| Formula | Symmetry | Case | Method | Remark | Result |
|---|---|---|---|---|---|
| beta-Ga$_2$O$_3$ | - | Cd on the Ga site, on Ga bonded to 6 O at 2.00 Å on average, magnetization 2 μB per cell at charge +1 and 1 μB per cell at charge 0 | HISS | - | ΔQ (+1/0) 2.95 amu^½ Å; largest atomic displacement between the +1 and 0 charge states 0.22 Å |
| Ga_Si near the interface of the SiO$_2$-capped polar faces of GaN | - | 2.0 Å into amorphous SiO$_2$ from interface 2 (N face, (000-1), of GaN), site bonded to 1 N + 3 O | HSE | one site in one model; involves a charge at which the stack's own anions bond to each other; this method missed its lab check; includes rebonding | ΔQ (+1/0) 14.4 amu^½ Å |
| interstitial O near the interface of SiO2 on Si(110) | - | 4.8 Å into the amorphous SiO2 from interface 1, bonded to 2 Si at charge 0, bonded to 2 Si at charge -2 | HSE | one site in one model; a metastable level; the defect moves or rebonds away from this site; its depth differs with its charge; this method missed its lab check; includes rebonding | ΔQ (0/-1) 21.1 amu^½ Å |
| α-quartz SiO$_2$ | - | H–vacancy complex (H$_{i}$–V$_{O}$), overall spin moment 1 μB when the defect charge is 0, 0 μB when it is -1, metastable arrangement when it is 0 | HSE | one charge is never the lowest (negative U) | ΔQ (0/-1) 8.27 amu^½ Å; largest atomic displacement between the 0 and -1 charge states 1.51 Å |
| oxygen interstitial near the heterointerface of an amorphous ZrO$_2$ film on amorphous Al$_2$O$_3$ | - | distance to interface 2 = 3.2 Å, in a-ZrO$_2$, CN(O) = 2 at q = +2, CN(Zr) = 3 at q = -2 | HSE | one site in one model; its depth differs with its charge; this method missed its lab check; includes rebonding | ΔQ (+2/+1) 11.0 amu^½ Å |
| o-HfO$_2$ | Pca2$_1$ | C on the O site, on O bonded to 4 Hf at 2.18 Å on average, magnetization 1 μB per cell at charge +5 and 0 μB per cell at charge +4 | r²SCAN | it has rearranged away from the named sites; one charge is never the lowest (negative U); an unsure charge correction; a lower structure may be missing | ΔQ (+5/+4) 2.55 amu^½ Å; largest atomic displacement between the +5 and +4 charge states 0.22 Å |
| corundum (Al$_2$O$_3$) | - | vacancy–Y complex (V$_{O}$–Y$_{Al}$), overall spin moment 0 μB when the defect charge is +2, 1 μB when it is +1, metastable arrangement when it is +1 | HISS | - | ΔQ (+2/+1) 1.69 amu^½ Å; largest atomic displacement between the +2 and +1 charge states 0.21 Å |
| β-Si3N4 | P63/m | Ti on Si's site next to a vacancy of N, on the N site with 3 Si neighbours at a mean 1.73 Å, net spin 0 μB at charge +1 and 1 μB at charge 0 | HSE | - | ΔQ (+1/0) 1.45 amu^½ Å; largest atomic displacement between the +1 and 0 charge states 0.17 Å |
| cubic BAs | F-43m | Cr on the B site, spin-polarized, total moment 3 μB at charge state 0 and 4 μB at charge state -1 | HSE | - | ΔQ (0/-1) 2.50 amu^½ Å; largest atomic displacement between the 0 and -1 charge states 0.18 Å |
| interstitial H near the HfO$_2$/GaAs(110) interface | - | 5.4 Å into the amorphous HfO2 from interface 1, the upper (110) face of GaAs against HfO2, bonded to 1 O at charge +1, bonded to 2 Hf at charge -1 | HSE | one site in one model; this method missed its lab check; includes rebonding | ΔQ (+1/-1) 21.2 amu^½ Å |
| interstitial germanium close to the interface of a HfO$_2$/SiO$_2$ bilayer on (001)-oriented Si$_{0.75}$Ge$_{0.25}$ biaxially strained to the Si lattice constant | - | 0.9 Å into the Si0.75Ge0.25 from interface 4, the lower (001) face of Si0.75Ge0.25 against SiO2, bonded to 3 O at charge +2, bonded to 2 Si at charge -1 | HSE | one site in one model; one charge is only metastable; its depth differs with its charge; this method missed its lab check; includes rebonding | ΔQ (+2/0) 35.0 amu^½ Å |
| interstitial O near the Al$_2$O$_3$/Al$_{0.25}$Ga$_{0.75}$N(0001) interface | - | 5.9 Å into the Al0.25Ga0.75N from interface 1, the Ga face, (0001), of Al0.25Ga0.75N against Al2O3, bonded to 1 Al + 3 Ga at charge +2, bonded to 1 Al + 2 Ga at charge -2 | HSE | one site in one model; includes a wider rearrangement of the stack; the defect moves or rebonds away from this site; this method missed its lab check; includes rebonding | ΔQ (+2/0) 12.0 amu^½ Å |
| interstitial Si near the interface of HfO2/SiO2 on Si(001) | - | 2.2 Å into the amorphous SiO2 from interface 2, the first interface of SiO2 with HfO2, bonded to 4 O at charge +2, bonded to 2 O at charge 0 | HSE | one site in one model; a metastable level; includes a wider rearrangement of the stack; the defect moves or rebonds away from this site; its depth differs with its charge; this method missed its lab check; includes rebonding | ΔQ (+1/0) 29.1 amu^½ Å |
| AlN | - | vacancy–S complex (V$_{Al}$–S$_{N}$), spin-polarized, total moment 3 μB at charge state +1 and 2 μB at charge state 0 | DD-r2SCAN | the spin is unsure | ΔQ (+1/0) 1.18 amu^½ Å; largest atomic displacement between the +1 and 0 charge states 0.11 Å |
| GaN | - | vacancy–Si complex (V$_{Ga}$–Si$_{Ga}$), spin-polarized, total moment 1 μB at charge state +1 and 2 μB at charge state 0 | DD-r2SCAN | the spin is unsure; may be a broken-symmetry spin state | ΔQ (+1/0) 1.83 amu^½ Å; largest atomic displacement between the +1 and 0 charge states 0.16 Å |
| C | Fd-3m | substitutional Cd, spin-polarized, total moment 2 μB at charge state 0 and 1 μB at charge state -1 | r²SCAN | - | ΔQ (0/-1) 0.55 amu^½ Å; largest atomic displacement between the 0 and -1 charge states 0.04 Å |